DFT results

Calculations on TiMn3Rh4 in P4/mmm with r2SCAN yield a heat of formation of -0.59 eV per atom.

Calculations on Y3MgPd8 in R3m with r2SCAN yield a Pd–Pd nearest-neighbor distance of 2.67 Å, a minimum Mg–Pd interatomic distance of 3.03 Å and a minimum Y–Pd interatomic distance of 3.03 Å.

With r2SCAN+rVV10, we obtain for Rb2PdI3F in Amm2 an average electron effective mass of 0.48 mₑ.

With r2SCAN+rVV10, we obtain for Ga2GeBr8 in C2/m an absolute value of the nuclear quadrupole coupling constant of germanium of 7.60 MHz and a highest Ge NQR frequency of 1.17 MHz.